DFT results

| crystal | space group | case | theory | remark | magnetic moment [μB/atom] | measured |
|---|---|---|---|---|---|---|
| cubic MnAu2Ga | Fm-3m, cubic | - | HISS | - | 1.1 | - |
| rhombohedral PtNi3 | R-3m, rhombohedral | - | HSE | - | 1.0 | Ni0.75Pt0.25 (alloy): saturation moment per atom = 0.44 μB |
| MgCoMn3O8 | P63mc | - | GGA-PBEsol | not the ground state | 0.9 | - |
| trigonal ReWSe2Te2 | P3m1, trigonal | - | r2SCAN+rVV10 | - | 0.2 | - |
| tetragonal Li3UO4 | I4/mmm, tetragonal | +3% strain applied along the [100] axis | PBEsol+U | - | 0.1 | - |
| triclinic MnPtSe4 | P-1, triclinic | - | optB88-vdW+U | - | 0.0 | - |
| BaSrRhNiO6 | F-43m | - | AM05 | doubtful: the run may have ended in a false, metastable or unconverged electronic or spin state | 0.0 | - |
| trigonal CsNaMoCl6 | P312, trigonal | - | r2SCAN+rVV10 | - | 0.2 | - |
| monoclinic Ca3MnC4 | C2/m, monoclinic | - | optB88-vdW | - | 0.2 | - |
| LiRuF6 | R-3 | - | rVV10+U | - | 0.4 | - |
| HfNi5 | Cmmm | on the lattice of HfPd5 | PBEsol+SOC | - | 0.1 | - |
| cubic ScTiFe4 | F-43m, cubic | - | AM05+SOC | doubtful | 1.0 | - |
| rhombohedral TiV2MoO6 | R3, rhombohedral | biaxial ε∥ = +2.4%, (11-20) plane | LDA+U | - | 0.4 | - |
| orthorhombic MnCoIrSn | Pmmm, orthorhombic | - | optB88-vdW | - | 1.1 | - |
| MnCoGa | I4mm | - | HSE12s | - | 2.0 | - |
| cubic CaTiZnGa | F-43m, cubic | with the lattice vectors of CaScZnGa | SCAN+rVV10 | - | 0.4 | - |
| hexagonal Hf2TiMnAl3 | P6mm, hexagonal | - | PBEsol+SOC | doubtful | 0.2 | - |
| orthorhombic Fe6CoNi2Si3 | Imm2, orthorhombic | - | r²SCAN | - | 1.4 | - |
| MnNi2 | Fd-3m | - | OFR2 | not the ground state | 1.7 | - |
| CoNi3 | R-3m | +0.8% biaxial strain in the (0001) plane | r²SCAN | - | 1.0 | unstrained Co0.25Ni0.75 (alloy, Fm-3m): saturation moment per atom = 0.89 μB |
| tetragonal CoPt8 | I4/mmm, tetragonal | - | HSEsol | - | 0.5 | - |
| tetragonal MgTaCo2 | P4/mmm, tetragonal | - | r²SCAN | - | 0.3 | - |
| cubic ZrCoPtZn | F-43m, cubic | with the lattice vectors of ZrCoNiZn | MS-B86bl | - | 0.3 | - |
| monoclinic CoRhO4 | P2/m, monoclinic | - | vdW-DF2 | - | 0.1 | - |
| MoCu4Al3 | P4/mmm | on the lattice of MoRu4Al3 | HSE | - | 0.2 | - |
| orthorhombic Mn5SbAs4 | Immm, orthorhombic | - | GGA-PBEsol | - | 1.7 | - |
| monoclinic Co3Ni5 | P2/m, monoclinic | - | HISS | doubtful: the cell isn't fully relaxed | 1.3 | - |
| TbZnSn2 | P4/nmm | - | r²SCAN | - | 1.5 | - |
| rhombohedral LaFe2Al | R-3m, rhombohedral | - | rSCAN | - | 1.0 | - |
| orthorhombic Mn5Si | Cmmm, orthorhombic | at a pressure of 8 GPa | OFR2 | - | 0.5 | - |
| monoclinic HgMn3S2Te2 | Cm, monoclinic | - | HISS | - | 0.0 | - |
| cubic MnRuPdAl | F-43m, cubic | with the lattice vectors of MnRuNiAl | WC | - | 1.0 | - |